- ordered PdI0.5Br0.5Cl (Pc): r2SCAN+rVV10 calculated monolayer Eg,dir − Eg 0.07 eV, ionisation energy of a free-standing layer 6.18 eV, ΔE_vac across an isolated layer 1.04 eV, calculated bandgap difference ΔEg (isolated layer minus bulk crystal) 0.48 eV, total magnetic moment per area of an isolated single layer 0 μB per nm²
- Cs2LiCr3F10 (C2/m): r2SCAN+U calculated energy gap 2.57 eV